Simulation summary

r2SCAN on HSE06 geometries run on α-quartz silica, carbon incorporated on the silicon sublattice, charge -1, spin 1/2, about C1 symmetry, nucleus: C with 3 O at 1.33 to 1.36 Å, part of the defect and with the most spin (remark: this charge is never the stable one) finished: integrated spin magnetization in the atom's Voronoi volume = 0.671 electrons
DD-PBE0 on HSE06 geometries run on diamond cubic silicon, germanium in an interstitial position, charge +1, spin 1/2, about C3v symmetry, nucleus: Si with 4 Si at 2.35 to 2.36 Å, 5.76 Å from the atom with the most spin, mean of 3 alike (remark: this charge is never the stable one; probably depends on the cell's size) finished: integrated spin magnetization in the atom's Voronoi volume = 0.004 electrons
PBEsol on HSE06 geometries run on 4H-SiC (space group P63mc), Mg on Si's site next to interstitial H, 4H polytype, charge +1, spin 1, on the quasi-cubic site of Si, about Cs symmetry, nucleus: Si with 4 C at 1.85 to 1.90 Å, 3.74 Å from the atom with the most spin finished: integrated spin magnetization in the atom's Voronoi volume = 0.004 electrons
HSE06 run on hafnium silicate (HfSiO4) (space group I4_1/amd), vacant silicon site, charge 0, spin 1, about C1 symmetry, nucleus: Hf with 8 O at 1.97 to 2.36 Å, 4.19 Å from the atom with the most spin (remark: a lower, rearranged state exists; the state is in doubt) finished: integrated spin magnetization in the atom's Voronoi volume = 0.003 electrons, local p-channel spin population (PAW-sphere projection) = 0.001 electrons, atomic d spin population ρ_d (PAW sphere) = 0.003 electrons
r2SCAN on HSE06 geometries run on C (space group Fd-3m), N on C's site next to interstitial H, charge +1, spin 1/2, about C3v symmetry, nucleus: C with 4 C at 1.53 to 1.56 Å, 2.53 Å from the atom with the most spin, mean of 6 alike finished: integrated spin magnetization in the atom's Voronoi volume = 0.006 electrons
HSE06 run on zinc-blende Si0.5Ge0.5, pair made of a vacant silicon site and hydrogen in an interstitial position, an ordered alloy, charge -2, spin 1/2, about Cs symmetry, nucleus: Ge with 4 Si at 2.41 to 2.43 Å, 4.17 Å from the atom with the most spin, mean of 2 alike finished: integrated spin magnetization in the atom's Voronoi volume = 0.031 electrons, atomic s spin population ρ_s (PAW sphere) = 0.003 electrons, local p-channel spin population (PAW-sphere projection) = 0.015 electrons, atomic d spin population ρ_d (PAW sphere) = 0.001 electrons
DD-PBE0 on HSE06 geometries run on α-Al2O3 (space group R-3c), C on Al's site next to N on O's site, charge -1, spin 1/2, about C1 symmetry, nucleus: Al with 6 O at 1.75 to 2.13 Å, 3.12 Å from the atom with the most spin (remark: this charge is never the stable one) finished: integrated spin magnetization in the atom's Voronoi volume = 0.007 electrons
HSE06 run on cassiterite (tin dioxide), vacant tin site, charge -1, spin 1/2, about C1 symmetry, nucleus: Sn with 6 O at 1.92 to 2.25 Å, 3.0 Å from the atom with the most spin (remark: the state is in doubt) finished: integrated spin magnetization in the atom's Voronoi volume = -0.002 electrons, atomic s spin population ρ_s (PAW sphere) = -0.001 electrons, local p-channel spin population (PAW-sphere projection) = -0.002 electrons